| Compound | System | Method | Remark | Mean defect-induced chemical shift of the germanium 2p binding energy (initial state, 2 atoms at 3.0 Å from the defect centre) [eV] | Change in initial-state Ge 2p binding energy caused by the defect at one atom 4.4 Å from its centre [eV] | Mean defect-induced chemical shift of the germanium 2p binding energy (initial state, 4 atoms at 4.6 Å from the defect centre) [eV] | Change in initial-state Ge 2p binding energy caused by the defect at one atom 4.7 Å from its centre [eV] |
|---|---|---|---|---|---|---|---|
| GeO2-on-germanium system with (001) substrate orientation | interstitial H (charge -1; 7.8 Å into the Ge from the interface; nearest its centre are H at 0.0 Å, Ge at 1.7 Å and Ge at 2.5 Å) in a stack | PBEsol on HSE06 geometries | atoms' shifts narrowly missed their lab check; one small model of the interface | -0.18 | -0.63 | -0.17 | -0.16 |